DFT results

the 180° domain wall on (10-10) in wurtzite MgTe, the zigzag inversion boundary IDB*, at +3% biaxial strain across the polar axis by r2SCAN+rVV10 (remark: not checked against measurements; small changes of the gap are unreliable) → calculated band gap E_g (of a single domain, on the supercell's k-mesh) 2.79 eV, calculated band gap E_g (with the walls, on the supercell's k-mesh) 2.76 eV, valence-band offset relative to a single domain 0.03 eV, CBM shift with respect to the single domain 0.00 eV
the 180° domain wall on (100) in polar orthorhombic (Pca21) HfO2, with the tetragonal pattern reversed and the polar layers in register, at -1% biaxial strain across the polar axis by HSE06 on r2SCAN+rVV10 geometries (remark: not checked against measurements) → calculated band gap E_g (of a single domain, on the supercell's k-mesh) 6.12 eV, calculated band gap E_g (with the walls, on the supercell's k-mesh) 5.89 eV, valence-band offset relative to a single domain 0.18 eV, CBM shift with respect to the single domain -0.06 eV
In-doped wurtzite GaN with In on 50% of cation sites, unstressed, disorder represented by a single Ga24In24N48 quasirandom cell by DFT-PBEsol (remark: the same calculation in HSE06 missed its lab check) → calculated band gap E_g (counting any defect levels) 0.53 eV
magnesium and molybdenum co-doped zinc blende AlN, 12.5 at.% Mg and 4.17 at.% Mo on the cation sublattice, unstressed, disorder represented by a single Al40Mg6Mo2N48 quasirandom cell by HSE06 on r2SCAN+rVV10 geometries (remark: this method missed its lab check) → calculated band gap E_g (counting any defect levels) 1.53 eV